Simulation summary

α-cristobalite SiO2(101) surface with a single-silanol density of 4.9 nm⁻², reaction O-SiH2I* + H2O → O-SiH2(OH)* + HI (co-reactant's ligand exchange; following O-H* + SiH2I2 → O-SiH2I* + HI; the grafted Si is bonded to one O of the surface), 1.63 nm² cell by r2SCAN+rVV10 => Si-O internuclear distance across the new bond in the optimized product structure 1.64 Å, H-O internuclear distance across the new bond in the optimized product structure 0.98 Å
Cl/Si(100)-(2×1) with Cl-Si-Si-Cl dimers, etch step (*Si)2(*SiCl)SiCl + H2O(g) → (*Si)2SiCl(OH) + *SiHCl (H2O breaking the Si-Si dimer bond), 1.18 nm² cell by r2SCAN+rVV10 => Si–O distance of the newly created bond at the product geometry 1.65 Å, Si–H distance of the newly created bond at the product geometry 1.50 Å